Computed values

Task: estimate the PBEsol at r²SCAN's lattice result for a S–O defect pair (S_Si–O_i) in c-Si (charge 0, Cs symmetry, local vibrational mode: the highest of 2, an asymmetric Si-O-Si stretch).
Answer: harmonic mode frequency ω (64-site supercell, Brillouin zone sampled at one point) 913 1/cm